AlH3 (Pnnm), (010) surface, 3.7 Å film; r2SCAN meta-GGA (remark: doubtful: it includes the strain energy of another functional's geometry); γ<sub>surf</sub>: 0.54 J/m²
RuNiGe<sub>2</sub> (P2<sub>1</sub>/m), (001) slab, film thickness 6.3 Å; r2SCAN meta-GGA (remark: doubtful: it includes the strain energy of another functional's geometry); γ<sub>surf</sub>: 1.67 J/m²